Simulation summary

crystal; symmetry; functional; result
Hf2CoCu; P4/mmm; r²SCAN; "elastic stiffness C11 209 GPa; elastic stiffness C12 97.9 GPa; elastic stiffness C13 113 GPa; elastic stiffness C33 214 GPa; elastic stiffness C44 72.7 GPa; elastic stiffness C66 75.6 GPa"
LaBiO2S; P3m1; r²SCAN; "mean atoms-in-molecules (AIM) basin volume for La 19.4 Å3; mean atoms-in-molecules (AIM) basin volume for Bi 19.4 Å3; mean atoms-in-molecules (AIM) basin volume for O 14.7 Å3; mean atoms-in-molecules (AIM) basin volume for S 27.9 Å3"
Y2Zn2GeSi; Pmmn; r²SCAN; "reflectivity at 450 nm 42 %; reflectivity at 550 nm 50 %; reflectivity at 633 nm 49 %; reflectivity at 650 nm 48 %"
RbCr2F7; P2/m; r2SCAN+U; calculated band-gap energy 3.35 eV
CsBe2UCl8; R-3; r2SCAN+U; "energy above hull (E_hull) 44 meV atom⁻¹; ρ 3.38 g cm⁻³"
PbTaS2; P63/mmc; r²SCAN; "unscreened free-electron (Drude) plasma energy 4.70 eV; minimum unscreened ħω_p over polarizations 2.90 eV; first (lowest) plasmon energy 18.86 eV; solar absorptance αs (opaque) 51 %; visible light transmission (VLT) through a 10 nm film 45 %; bandwidth of hyperbolic dispersion 0.31 eV"
Hf3Ga2Al2; Immm; r²SCAN; "optical absorption per unit volume of a small spherical particle in water between 400 and 700 nm 12 μm²/μm³; optical absorption per unit volume of a small spherical particle in water between 700 and 1350 nm 5.4 μm²/μm³"
RhPdPtSn; Pmmm; r²SCAN; DOS(EF) 0.96 per eV per atom
LaNiPtGa2; P4/nmm; r²SCAN; "bandwidth of hyperbolic dispersion 0.00 eV; average interband ε₂ between 800 and 2500 nm 40"
SrScAg2; P4/mmm; r²SCAN; formation energy -0.21 eV atom⁻¹
Zn2MnBr8; C2/m; r2SCAN+U+rVV10; mean atomic volume 28.5 Å3/atom
Pb2HgO2BrCl; Cm; HSE06; "calculated direct band gap 3.47 eV; calculated electronic band gap Eg with SOC included 3.04 eV; calculated spin-orbit-corrected direct band-gap energy 3.28 eV"